Formula & Space group & System & Theory & Remark & Result \\
\hline
zinc-blende GaAs & #216 & vacancy–N defect pair (V$_{As}$–N$_{As}$), in the lowest form on its migration path & r²SCAN & a rival form or path lies close; this method missed its lab check & relaxation volume (charge +1, Fermi level at the valence band top) -35.3 Å³; relaxation volume (charge +1, Fermi level at the conduction band bottom) -17.6 Å³ \\
monoclinic As$_{2}$Se$_{3}$ & - & interstitial B (B$_{i}$), with the pure elements as reservoirs & rev-vdW-DF2 with HSE06 band edges & a lower state may be missing; not checked against measurements & formation energy with Fermi level in mid gap 1.15 eV; most stable charge with Fermi level in mid gap 1 e \\
Mo native oxide, modeled as a-MoO$_{3}$ with 4.1 OH/nm² & - & reaction HfCp(NMe2)3 → Hf(C5H5)(NMe2)2* + NMe2* (HfCp(NMe2)3 = (cyclopentadienyl)tris(dimethylamido)hafnium), 1.46 nm² cell, gas at 10 Pa & transition-state theory on HSE06-D3(BJ)//r2SCAN+rVV10 & r2SCAN+rVV10 missed its lab check on sticking probabilities; a lower path may exist; an electron probably moves on adsorption; its electronic state is in doubt; one patch of a glass that a learned potential made; the path was followed in a higher electronic state; with estimated vibrations & log10 of the rate constant of the reaction from the adsorbed state in s⁻¹ (250 °C) 2.6 \\
the gas-phase reaction Ru(EtCp)2 + HF → Ru(EtCp)F + EtCpH & - & - & CCSD(T)//PBE0-D3(BJ) & not checked against measurements & reaction enthalpy at 298 K 266.5 kJ/mol \\
amorphous HfO$_{2}$ surface with an OH density of 6.7 nm⁻² & - & HfCl4 adsorbed on a full inhibitor layer of trimethoxy(propyl)silane (bound by Si(nPr)(OMe)3 + H* → SiC5H13O2* + CH4O; 2.5 per nm²), 1.19 nm² cell & transition-state theory on optB88-vdW//r2SCAN+rVV10 & not checked against measurements; it binds more strongly between the inhibitors; one patch of a glass that a learned potential made; rates may be too high at low temperature; with estimated vibrations & Arrhenius activation energy of molecular desorption (250 °C) 1.14 eV; log10 of the rate constant of molecular desorption in s⁻¹ (150 °C) 4.6; log10 of the rate constant of molecular desorption in s⁻¹ (250 °C) 7.2; log10 of the rate constant of molecular desorption in s⁻¹ (350 °C) 8.9 \\
reaction MoO2(acac)2(g) + 4 NH3(g) → Mo(s) + 4 HCN(g) + 6 CO(g) + 11 H2(g) & - & acac: acetylacetonate & optB88-vdW//rev-vdW-DF2 & this method missed its lab check, putting depositions too far uphill & electronic reaction energy 18.55 eV; reaction free energy with each gas at 1 bar (200 °C) 5.08 eV; reaction free energy with each gas at 1 bar (300 °C) 2.86 eV; reaction free energy with each gas at 1 bar (400 °C) 0.63 eV \\
NiSi & #62 & H at a vacancy trap on the Ni sublattice, H next to 1 Ni and 1 Si & RPBE on rescaled r2SCAN geometries & not checked against measurements & binding energy of interstitial H to the vacancy (positive if they attract, without zero-point energy) 0.32 eV; binding energy of interstitial H to the vacancy (positive if they attract, with zero-point energy from r2SCAN) 0.30 eV \\
amorphous InGaZnO4 of low density (5.24 g/cm³) & - & In atom (neighbours O at 2.07, 2.11, 2.16, 2.16 and 2.21 Å; nearest metal Ga at 2.99 Å; 7.29 Å from the defect) at an O vacancy holding one H (charge 0; as H on metal; the missing O was bonded to 1 In, 1 Ga and 1 Zn; nearest metals Ga at 1.7 Å, Zn at 1.9 Å, Zn at 2.9 Å, In at 3.1 Å and In at 3.6 Å) & HSE06 on r2SCAN geometries & a learned potential made the glass; it may ionize in a larger cell & net s spin on the atom (in its PAW sphere) 0.005 electrons; net p spin on the atom (in its PAW sphere) 0.001 electrons; net d spin on the atom (in its PAW sphere) 0.000 electrons \\
Rb$_{5}$Cd$_{2}$Tl$_{11}$ & #38 & r2SCAN structure, axes a < c < b & HSE & it may really have a gap in this method & mean Fermi velocity 7.51 ×10⁵ m/s \\
pair of neutral Ar and Br atoms in vacuum & - & lowest electronic state found, relative to the separate atoms & scalar-relativistic MP2 & not checked against measurements & interaction energy (0.4 Å apart) 2287.9 eV; interaction energy (0.45 Å apart) 1677.5 eV; interaction energy (0.5 Å apart) 1216.9 eV; interaction energy (0.6 Å apart) 682.9 eV; interaction energy (0.7 Å apart) 421.2 eV; interaction energy (0.8 Å apart) 276.3 eV \\
quartz (SiO$_{2}$) & #154 & N–B defect pair (N$_{O}$–B$_{Si}$), charge 0, spin 1, about C1 symmetry & DD-PBE0 on HSE06 geometries & such values missed their lab check; the ground state is unsure; HSE06, which gave the structure, may spread the hole too far; not corrected for spin contamination; values under 150 MHz may be the supercell's & zero-field splitting D (spin-spin part only) 52716 MHz; size of the zero-field splitting E (spin-spin part only) 147 MHz \\
one Co atom on free-standing pristine monolayer GaSe & - & at its deepest site & r2SCAN+rVV10 & - & distance from the sheet's mid-plane 0.00 Å; Bader charge of Co -0.14 e; Hirshfeld moment of Co 0.99 μB; net spin moment 1 μB; shortest Co-Ga distance 2.42 Å \\
gaseous SeH(CF3) & - & - & PBE0-D3(BJ) & - & dipole moment 1.39 D; HOMO energy -7.67 eV; theoretical HOMO-LUMO gap 6.76 eV; zero-point energy 57.5 kJ/mol; standard entropy at 298 K 320 J/(mol K); harmonic wavenumber of the strongest infrared band 1125 cm-1 \\
amorphous In-Zn oxide (In:Zn = 1:2) & - & In atom (neighbours O at 2.05, 2.11, 2.15, 2.17 and 2.21 Å; nearest metal Zn at 2.99 Å; 2.37 Å from the defect) at an O vacancy (charge +2; the missing O was bonded to 3 In and 2 Zn; nearest metals Zn at 2.2 Å, In at 2.4 Å, In at 2.4 Å, Zn at 2.4 Å and In at 2.6 Å) & LAK ΔSCF on r2SCAN geometries & not checked against measurements; a learned potential made the glass; without the cell's charged background, about 0.2 eV higher per unit of positive charge & core-level In 3d binding-energy shift (relative to its element's mean in the defect-free film) 0.24 eV \\
gas-phase reaction HfF4 + H2S → HfF3(SH) + HF & - & - & ωB97M(2)//PBE0-D3(BJ) & not checked against measurements; the saddle lies below the separated products; the barrier from the reactants' complex may be much higher & activation enthalpy at 298 K (one step, from separated reactants) 52.1 kJ/mol \\
h-ZrRuP & - & r2SCAN structure & r2SCAN + SOC + Boltzmann transport with a constant mean free path & the same calculation in r2SCAN missed its lab check; so anisotropic that a polycrystal's value can lie far from the mean & apparent carrier density from the size of the mean Hall coefficient at 295 K 0.915 ×10²² cm⁻³; Hall mobility at 295 K per nm of mean free path 4.21 cm²/(V s) \\
one Hf atom replacing one Si atom 4.6 Å under the Si-terminated (111) face of NiSi$_{2}$ & - & - & rev-vdW-DF2 & this method missed its lab check on pure metals & substitution energy (Hf taken from solid Hf, Si returned to solid Si) 0.03 eV \\
gas-phase reaction Mo(OMe)4 → MoH(OMe)3 + HCHO & - & - & PBE0-D3(BJ) & not checked against measurements; the saddle lies below the separated products; a ground state's spin is unsure; the products need a change of spin & activation enthalpy at 298 K (one step) 80.2 kJ/mol; activation entropy at 298 K and 1 bar (one step) -29 J/(mol K) \\
[Ni(OH)$_{3}$(H$_{2}$O)$_{3}$] in aqueous solution & - & octahedral, doublet & B3LYP-D4/C-PCM with 12 explicit outer waters & - & mean bond length from Ni to hydroxide 1.875 Å; mean bond length from Ni to water 2.118 Å; mean number of hydrogen bonds donated to the outer waters 6.7; mean number of hydrogen bonds accepted from the outer waters 6 \\
the reaction Si(CH3)2* → SiCH3* + CH3* on Ir(111) & - & - & harmonic transition-state theory on rev-vdW-DF2 & this method missed its lab check on barriers & log10 of the forward rate constant in s⁻¹ (200 °C) 9.6; log10 of the forward rate constant in s⁻¹ (300 °C) 10.0; log10 of the forward rate constant in s⁻¹ (400 °C) 10.3; log10 of the backward rate constant in s⁻¹ (300 °C, per site at unit coverages) 6.1 \\
gas-phase reaction Rh(Me-amd)(CO)$_{2}$ + HCl → RhH(Me-amd)Cl(CO)$_{2}$ & - & Me-amd: N,N'-dimethylacetamidinate & transition-state theory with Eckart tunneling on ωB97M-V//ωB97X-D3(BJ) & this method missed its lab check on rates; may be far slower at low pressure & log10 of the reaction probability per collision (100 °C, high-pressure limit) -14.3; log10 of the reaction probability per collision (200 °C, high-pressure limit) -12.3; log10 of the reaction probability per collision (300 °C, high-pressure limit) -10.9; log10 of the reaction probability per collision (400 °C, high-pressure limit) -9.9 \\
gaseous SnEt2Cl2⁺ & - & doublet, cation of: dichlorodiethyltin & ωB97X-D3(BJ) & - & Cl-Sn-Cl angle 111 degrees \\
amorphous In-Zn mixed oxide with a molar In-to-Zn ratio of 1:3 & - & Zn atom (bonded to 4 O; 2.38 Å from the defect) at interstitial H (charge +1; as a hydroxyl; nearest metals Zn at 2.4 Å, Zn at 2.5 Å, Zn at 2.6 Å, In at 2.7 Å and Zn at 2.8 Å) & LAK on r2SCAN geometries & such values missed their lab check; a learned potential made the glass; includes a lasting rearrangement of the glass & quadrupole coupling C_Q of ⁶⁷Zn 17.1 MHz \\
β-Si$_{3}$N$_{4}$ & - & Hf atom occupying a Si lattice site (Hf$_{Si}$), charge -1, spin 1/2, about Cs symmetry, nucleus: N with 3 Si at 1.72 to 1.76 Å, 3.19 Å from the atom with the most spin & HSE & - & principal ¹⁴N hyperfine value (smallest in size) 32.2 MHz; principal ¹⁴N hyperfine value (middle in size) 32.4 MHz; principal ¹⁴N hyperfine value (largest in size) 37.7 MHz; core-polarization part of the isotropic ¹⁴N hyperfine coupling -0.95 MHz \\
gas-phase reaction Pt(CH2CHCH2)2 → Pt + CH2CHCH2CH2CHCH2 & - & - & transition-state theory on CCSD(T)//PBE0-D3(BJ) with Lindemann falloff & the same calculation in ωB97M-V missed its lab check on main-group rates; the saddle lies below the separated products; spin-orbit coupling is treated only roughly; a ground state's spin is unsure; the products need a change of spin & log10 of an upper bound on the rate constant in s⁻¹ (300 °C, in 100 Pa of N2) -15.5 \\
reaction 1/2 [IrCl3]2(g) + 5/4 SiH3Cl(g) → IrSi(s) + 1/4 SiHCl3(g) + 7/2 HCl(g) & - & - & r2SCAN+rVV10//rev-vdW-DF2 & this method missed its lab check, putting depositions too far uphill & electronic reaction energy -3.28 eV; reaction free energy with each gas at 1 bar (200 °C) -4.48 eV; reaction free energy with each gas at 1 bar (300 °C) -4.72 eV; reaction free energy with each gas at 1 bar (400 °C) -4.96 eV \\
an isolated pair of neutral Al and Sr atoms & - & lowest electronic state found, relative to the separate atoms & scalar-relativistic ωB97M-V & not checked against measurements & interaction energy (0.5 Å apart) 1029.5 eV; interaction energy (0.6 Å apart) 583.3 eV; interaction energy (0.7 Å apart) 350.1 eV; interaction energy (0.8 Å apart) 226.6 eV; interaction energy (0.9 Å apart) 155.0 eV; interaction energy (1 Å apart) 108.9 eV \\
amorphous In-Ga mixed oxide with a molar In-to-Ga ratio of 1:5 & - & Ga atom (bonded to 4 O; 3.66 Å from the defect) at interstitial H (charge -1; as H on metal; nearest metals Ga at 1.5 Å, Ga at 2.5 Å, In at 2.5 Å, Ga at 3.0 Å and Ga at 3.2 Å) & r²SCAN & such values missed their lab check; a learned potential made the glass; usually not the lowest form at this charge; includes a lasting rearrangement of the glass & quadrupole coupling C_Q of ⁷¹Ga -19.3 MHz; field-gradient asymmetry η 0.82 \\
WO$_{2}$Cl$_{2}$ + SiCl$_{3}$ → WO$_{2}$Cl + SiCl$_{4}$ reaction with all species adsorbed on the Si-terminated (112) surface of the tetragonal phase of WSi$_{2}$ & - & - & RPBE//rev-vdW-DF2 & this method puts whole depositions too far uphill & reaction energy (each species adsorbed separately) 0.35 eV \\
Ge(111) with every top Ge atom bearing a single Cl & - & etch step (*Ge)3GeCl + H(g) → (*Ge)2GeHCl + *Ge• (H• breaking the Ge-Ge back bond), 1.25 nm² cell & r2SCAN+rVV10 & this method missed its lab check on barriers; semilocal DFT tends to lower or remove radicals' barriers; the saddle may be that of another motion & activation barrier (from the adsorbed state) 0.13 eV; transition-state energy (relative to the separated reactants) 0.07 eV; overall barrier (largest rise from any state to a later one) 0.13 eV \\
Ga$_{2}$O$_{3}$ in the amorphous state & - & O atom (bonded to 3 Ga; 2.72 Å from the defect) at interstitial H (charge +1; as a hydroxyl; nearest metals Ga at 2.5 Å, Ga at 2.6 Å, Ga at 2.6 Å, Ga at 3.2 Å and Ga at 3.3 Å) & r²SCAN & not checked against measurements; a learned potential made the glass; without the cell's charged background, about 0.2 eV higher per unit of positive charge; with the core hole its sign may differ & initial-state O 1s binding-energy shift (relative to its element's mean in the defect-free film) 0.03 eV; initial-state O 1s binding-energy shift (relative to the same atom without the defect) 0.08 eV \\
fluorinated monoclinic ZrO2(001), with 7.5 bridging F per nm² & - & surface Zr atom (bonded to 5 O and 2 F; 1.4 Å below the surface's top heavy atom; one of 4 alike) & PBEsol ΔSCF on r2SCAN+rVV10 geometries & its lab check passed, but had no case like this; its calibration, in a metal, may not carry over; less sure for a transition metal in a compound & core-level Zr 3d5/2 binding energy (from the vacuum level, calibrated to one measured line) 187.69 eV \\